DFT results

At the r2SCAN + T-matrix and Boltzmann transport level, Pb_C in beta-carborundum (charge +3, 3 unpaired electrons, no free-carrier scattering, 1e20 defects/cm³) (remark: this method missed its lab check on dopants that give free carriers; the defect's scattering is probably a little low; leaves out scattering by the defect's spin or reorientation) shows an avg. phonon-defect scattering rate (ΔIFC only, f = 2 THz) of 0.27 ns⁻¹, an avg. phonon-defect scattering rate (ΔIFC only, f = 3 THz) of 1.4 ns⁻¹, an avg. phonon-defect scattering rate (ΔIFC only, f = 4 THz) of 5.2 ns⁻¹, an avg. phonon-defect scattering rate (ΔIFC only, f = 6 THz) of 170 ns⁻¹, an avg. phonon-defect scattering rate (ΔIFC only, f = 8 THz) of 170 ns⁻¹ and an avg. phonon-defect scattering rate (ΔIFC only, f = 12 THz) of 130 ns⁻¹.